DFT results

orthorhombic AuS₂TaO₇ (space group Cmcm, No. 63), constrained to the AgS₂TaO₇ lattice | GW (G0W0 from PBE) | photon energy at which the absorption coefficient reaches 10 μm⁻¹: 4.917 eV | R(589 nm): 11.22 % | index of refraction at 589 nm: 2.007 | extinction coefficient at 589 nm: 0.000 | index of refraction at 193 nm: 2.773 | extinction coefficient at 193 nm: 0.690
Ti2SnZrS8 (space group P3m1) | SCAN (remark: doubtful: it includes the strain energy of another functional's geometry) | E_f: -1.30 eV/atom